## LaMnFeSi2 (P4/nmm, #129)
r²SCAN results
density: 5.73 g/cm³
energy above competing phases: 13 meV/atom
cohesive energy: 4.79 eV/atom
states at Fermi level: 0.41 per eV per atom

## MgCdZn2S4 (I-42m, #121)
r2SCANh results
formation energy: -1.13 eV/atom

## alpha-SrAl2O4, temperature: 600
r²SCAN results
lattice thermal conductivity in its best direction at 600 K by the Boltzmann equation in r2SCAN: 2.01 W/(m K)
mean lattice thermal conductivity with one isotope of each element at 600 K by the Boltzmann equation in r2SCAN: 1.89 W/(m K)
share of the heat-carrying phonons' scattering that is by four-phonon collisions at 600 K by the Boltzmann equation in r2SCAN: 15.0 %
free path beyond which half of the heat is carried at 600 K by the Boltzmann equation in r2SCAN: 12.9 nm
lattice thermal conductivity along a at 600 K by the Boltzmann equation in r2SCAN: 2.01 W/(m K)
lattice thermal conductivity along b at 600 K by the Boltzmann equation in r2SCAN: 1.73 W/(m K)

## BaAg2O4 (I41/a, #88)
r2SCAN+U results
density: 6.55 g/cm³
energy above competing phases: -90 meV/atom

## parsonsite (Pb2UO2(PO4)2)
r²SCAN results
density: 6.23 g/cm³
energy above competing phases: -41 meV/atom
cohesive energy: 5.57 eV/atom
measured: density 6.29 g/cm³ (anhydrous form of parsonsite)

## LiLa2FeO6 (R-3, #148)
r²SCAN results
density: 6.47 g/cm³
cohesive energy: 5.89 eV/atom

## YBiO4 (P2/c, #13)
r²SCAN results
electronic permittivity by r2SCAN: 5.55

## YCu4Be (P-6m2, #187)
r²SCAN results
formation energy: -0.17 eV/atom